3R-copper aluminum oxide, P atom occupying an O lattice site, 1 in 14 / r2SCANh / net spin moment of the cell: 1 μB / largest spin moment on one atom: 0.255 μB
orthorhombic Al₃GaIn₂Sb₆ (space group Pmm2, #25), neutral vacant In site, 48-atom cell / HSE (remark: doubtful) / net spin moment of the cell: 0.002 μB / largest spin moment on one atom: 0.001 μB
monoclinic In₂Li₂S₆Si (space group Cc, #9), neutral Li on the Si site, 44-atom cell / r2SCAN+D4 / net spin moment of the cell: 1 μB / largest spin moment on one atom: 0.239 μB
orthorhombic dicalcium aluminate (space group Fmmm, #69), Ge atom occupying an Al lattice site (4-fold site), 1 in 8 / r2SCAN+rVV10 / net spin moment of the cell: 1 μB / largest spin moment on one atom: 0.183 μB
Rb2Ag2ZrSe2Te2 (space group C2), Ba substituting for Rb, 1 in 8 / HSE (remark: doubtful) / net spin moment of the cell: 1 μB
CsCoC4O4 (space group I-4), Cl substituting for O, 1 in 16 / rMS-RPBEl / net spin moment of the cell: 0.999 μB / largest spin moment on one atom: 0.336 μB
trigonal ordered W₀.₂₅Mo₀.₇₅S₀.₂₅Se₁.₇₅ (space group P3m1, #156), Bi atom occupying a Mo lattice site (site 1 of 3), 1 in 12 / PBEsol0 (remark: doubtful: the moment doesn't fit the electron count, so bands are partly filled on this k-mesh) / net spin moment of the cell: 1.5 μB / largest spin moment on one atom: 0.317 μB
tetragonal zirconium silicate (space group I4₁/amd, #141), Mo atom occupying a Zr lattice site, 1 in 6 / r²SCAN / net spin moment of the cell: 2 μB / largest spin moment on one atom: 1.406 μB